At the HSE06+D3 level, CBrN in R3m shows a theoretical energy band gap of 6.69 eV.
In experiments on unstrained Al2SiO5 (kyanite, P-1), the band gap is 9.4 eV (300 K, normal-incidence specular reflectance). According to DFT-PBEsol, kyanite (Al2SiO5) (-2.4% [100] uniaxial strain, lateral dimensions fixed) has a theoretical energy band gap of 5.75 eV.
At the DFT-r2SCAN level, In2AuNi2Sn in Cmmm shows a theoretical energy band gap of 0.00 eV.
According to DD-r2SCANH, Bi2Si2O7 in C2/m (-0.5% biaxial strain in the (001) plane) has a theoretical energy band gap of 4.37 eV.
At the r2SCANh level, ZrMgTe2 in P6_3/mmc (P = 0.5 GPa) shows a theoretical energy band gap of 0.69 eV.
Measurements on unstrained Pt0.5Ni0.5 (alloy, disordered fcc, Fm-3m) find a band gap of 0 eV (a metal, no gap). According to DFT-r2SCAN, L10 PtNi in P4/mmm ((100) plane strained biaxially by +2.4%, remaining dimensions unchanged) has a theoretical energy band gap of 0.00 eV.
At the r2SCAN+rVV10 level, Sc3AuGa3Ge2 in P-62m shows a theoretical energy band gap of 0.00 eV.
According to AM05, ZnCaSr4 in P4/mmm has a theoretical energy band gap of 0.00 eV.